Simulation summary

Formula; Space group; Theory; Result
SrCaYRuO6; No. 7; DFT-r2SCAN; distance to the next valence band of its spin 0.00 eV
BaUO3; No. 74; r2SCAN+U; distance to the next valence band of its spin 0.10 eV
Mn2Pd3O8; No. 12; r2SCAN+U; distance to the next valence band of its spin 0.06 eV
Ca2PuO6; No. 58; DFT-r2SCAN; distance to the next valence band of its spin 0.13 eV
Np(BH4)3; No. 226; DFT-r2SCAN; distance to the next valence band of its spin 0.00 eV
TcP2O7; P21; DFT-r2SCAN; distance to the next valence band of its spin 0.00 eV
NaBaPuCl6; P-31c; r2SCAN+rVV10; "distance to the next valence band of its spin 0.00 eV; distance to the valence top of the other spin 2.58 eV"
Na4Y3MoO8; R-3m; r2SCAN+U; distance to the next valence band of its spin 0.12 eV
Ca2MnCr2O8·2H2O; No. 2; r2SCAN+U; distance to the next valence band of its spin 0.00 eV
Rb3Mn2Br7; I4/mmm; r2SCAN+U+rVV10; distance to the next valence band of its spin 0.00 eV
PdTaF6; No. 12; r2SCAN+rVV10; distance to the next valence band of its spin 0.42 eV
Na4CrIr3S8; No. 166; DFT-r2SCAN; distance to the next valence band of its spin 0.00 eV
LaCoIrO6; P312; r2SCAN+U; distance to the next valence band of its spin 0.00 eV
Co5O8; C2; r2SCAN+U; distance to the next valence band of its spin 0.01 eV
Sr2Ag(BO3)2; No. 12; DFT-r2SCAN; distance to the next valence band of its spin 0.67 eV
TlPdF3; No. 221; DFT-r2SCAN; distance to the next valence band of its spin 0.00 eV
MoBrCl3; No. 2; r2SCAN+U+rVV10; distance to the next valence band of its spin 0.10 eV
Ce2SiBr2; R-3m; r2SCAN+rVV10; distance to the next valence band of its spin 0.00 eV
PaSnBr6; No. 12; r2SCAN+rVV10; distance to the next valence band of its spin 1.31 eV
RbCu2ZrCl8; No. 2; r2SCAN+rVV10; distance to the next valence band of its spin 0.27 eV
MgMo2O2(PO4)2; No. 1; r2SCAN+U; distance to the next valence band of its spin 0.09 eV
NpPuO6; P-1; r2SCAN+rVV10; distance to the next valence band of its spin 0.51 eV
TiNbO4; C2/m; r2SCAN+U; distance to the next valence band of its spin 0.12 eV
Na4CuPd3O8; C2/m; DFT-r2SCAN; distance to the next valence band of its spin 0.04 eV